DFT results

| Crystal | Space group | System | Method | Remark | Result |
|---|---|---|---|---|---|
| As_Si at the Σ3 (111)[1-10] STGB in fluorite-structured NiSi2 | - | most open Si substitutional site, solute coverage 1/0.88 nm⁻² | r2SCAN | not checked against measurements | ΔE_seg from a substitutional site in bulk NiSi2 (negative = attractive) -1.09 eV |
| bond cleavage in Mo(NH2)Cl* yielding Mo(NH)Cl* and H* on the Mo/N-terminated (001) facet of β-phase Mo2N | - | - | RPBE//rev-vdW-DF2 | this method puts whole depositions too far uphill; the program warned about an electronic state | surface reaction energy ΔE, each adsorbate in its own cell 0.00 eV |
| cobalt silicide CoSi2 | #225 | CaF2-type, uniaxial tensile stress along [100] superimposed on a fixed hydrostatic pressure of 8 GPa, other stresses relaxed, stress and strain measured from the pressurized state | r2SCAN | run without spin, though a magnetic state lies lower at the highest stress | ΔV/V0 at 1% tensile strain 0.2 %; ΔV/V0 at 2.5% tensile strain 0.6 %; ΔV/V0 at 5% tensile strain 1.2 %; ΔV/V0 at 7.5% tensile strain 1.8 %; ΔV/V0 at 10% tensile strain 2.4 %; ΔV/V0 at 12.5% tensile strain 3.0 % |
| NH2NH* on Cl-precovered Mo(110), 5.3 Cl nm⁻² | - | surface cell area 1.12 nm² | r2SCAN+rVV10//rev-vdW-DF2 | the same calculation in rev-vdW-DF2 missed its lab check on clean surfaces; the layer rearranges into a higher form than its reference, and a lower one may exist | energy of formation from NH3(g) and H2(g) 0.21 eV; shift in adsorption energy vs. the clean surface (positive if weaker) 0.56 eV |
| amorphous HfO2 surface at a coverage of 6.7 OH per nm² | - | - | HSE06 ΔSCF on r2SCAN+rVV10 geometries | its lab check passed, but had no case like this; one small patch, and a learned potential made the glass; its calibration, in a metal, may not carry over | Hf 4f7/2 core-electron binding energy (CEBE) in the slab interior at ~6 Å depth, referred to vacuum and anchored to one measured line 20.50 eV |
| gas-phase DI process e⁻ + GeCl3(OAc) → 2e⁻ + GeCl3⁺ + OAc | - | - | ωB97M-V//ωB97X-D3(BJ) | not checked against measurements | thermodynamic energy threshold E_thr at 0 K 12.28 eV |
| short-circuited TiN(001)/PbTiO3(001)/TiN(001) heterostructure with PbTiO3 in the tetragonal P4mm phase | - | 16 cation planes thick, ending in TiO2 below and PbO above, rock-salt TiN strained to fit the film, abrupt single-domain model, polarized toward the top interface, planes counted from the interface that the polarization points away from | r2SCAN+rVV10 | not checked against measurements; the electrode is strained by up to 8.1% | polar cation–anion offset (out of plane, cation plane no. 13) 0.29 Å; polar cation–anion offset (out of plane, cation plane no. 14) 0.35 Å; polar cation–anion offset (out of plane, cation plane no. 15) 0.26 Å; polar cation–anion offset (out of plane, cation plane no. 16) 0.19 Å |
| amorphous InGaZnO4 with a low mass density of 5.24 g cm⁻³ | - | O atom (bonded to 2 In and 1 Ga; 3.68 Å from the defect) at an O vacancy holding one H (charge -1; as H on metal; the missing O was bonded to 2 In and 2 Zn; nearest metals In at 1.5 Å, In at 2.1 Å, Zn at 2.5 Å, Zn at 2.6 Å and Ga at 3.9 Å) | HSE06 on r2SCAN geometries | such values missed their lab check; a learned potential made the glass; metals trap two of the electrons, and in HSE06 such forms are almost never as stable as charge +1 | C_Q(¹⁷O) 4.78 MHz |
| clean W(110) surface | - | reaction Hf(NMe2)4 → C8H23HfN4* + H* (by C-H scission; Hf(NMe2)4 = tetrakis(dimethylamido)hafnium) at a full inhibitor layer of acetylacetone (enol) (bound by Hacac → C5H7O2* + ½ H2; 2.7 per nm²), less one molecule per cell,, cell footprint 1.48 nm², gas pressure set to 10 Pa | transition-state theory on optB88-vdW//r2SCAN+rVV10 | not checked against measurements; assumes that the H is carried off; with estimated vibrations | common logarithm of the net per-site reaction rate in s⁻¹ at 150 °C, competition from other reactions ignored 0.6; common logarithm of the net per-site reaction rate in s⁻¹ at 250 °C, competition from other reactions ignored -0.9; common logarithm of the net per-site reaction rate in s⁻¹ at 350 °C, competition from other reactions ignored -1.8 |
| CF2 on the Ge(100)-(2×1):Cl surface, one Cl on every dimer atom | - | 0.78 intact molecules per nm² | rev-vdW-DF2//r2SCAN+rVV10 | not checked against measurements; distant slab atoms move, so it may depend on the cell's size; at best metastable, as a reacted form is lower in r2SCAN+rVV10; a bond of the surface opens | E_ads (negative for stable adsorption) -0.89 eV |
| CNC(CH3)NC adsorbed on Rh(111) precovered with 9.9 O per nm² | - | 1.01 nm² cell | rev-vdW-DF2 | the layer rearranges into a higher form than its reference, and a lower one may exist; the search may have missed a lower arrangement of the layer | minimum adsorbate–surface C–Rh distance 2.00 Å; d_max(C-N) within the adsorbate 1.34 Å; C–C bond distance in the adsorbate 1.49 Å; intra-adsorbate C–H bond length 1.10 Å |
| CHCHCHCHC* ⟶ CHCHCHC* + CH* dissociation on the mixed Ru/Si-terminated (110) facet of RuSi (CsCl type) | - | - | r2SCAN+rVV10//rev-vdW-DF2 | the same calculation in rev-vdW-DF2 missed its lab check; the surface itself rearranges | forward activation barrier from the adsorbed reactant 1.22 eV |
| glassy SiO2 of low density | - | one He atom, bottleneck of one cell, ring = 9 Si + 9 O, d(bottleneck center–nearest atom) = 2.69 Å in the unperturbed host, guest–host d_min = 2.71 Å for He···O | r2SCAN on r2SCAN+rVV10 geometries | not checked against measurements; the glass is a bond-switching model | energy barrier for permeation from the gas phase to the highest saddle point on the most favourable path through the glass 0.03 eV; Ea for diffusion (highest transition state on the easiest route through the glass vs. the most stable site) 0.03 eV |
| gas-phase ion-pair formation e⁻ + AcOnBu → nBu⁺ (rearranged) + OAc⁻ + e⁻ | - | parent molecule: butyl acetate | ωB97M-V//ωB97X-D3(BJ) | not checked against measurements | thermodynamic energy threshold E_thr at 0 K 7.57 eV |
| the gas-phase reaction Ga(tBu)3 + HF → Ga(tBu)2F + isobutane | - | - | transition-state theory on ωB97M(2)//PBE0-D3(BJ) | not checked against measurements; the barrier from the reactants' complex may be much higher | log10 of the pseudo-first-order rate constant in s⁻¹ at 100 Pa of co-reactant and 200 °C 1.2; log10 of the pseudo-first-order rate constant in s⁻¹ at 100 Pa of co-reactant and 300 °C 1.5; log10 of the pseudo-first-order rate constant in s⁻¹ at 100 Pa of co-reactant and 400 °C 1.7 |
| InCp adsorbed on hydroxylated β-Ga2O3(010), with 5.8 terminal OH and 5.8 bridging OH per nm² | - | 0.73 intact molecules per nm² | r2SCAN+rVV10 | - | substrate deformation energy E_def,sub 0.12 eV; E_def(adsorbate) 0.02 eV; E_int between the deformed adsorbate and surface -0.93 eV; nonlocal dispersion contribution to the adsorption energy -0.42 eV |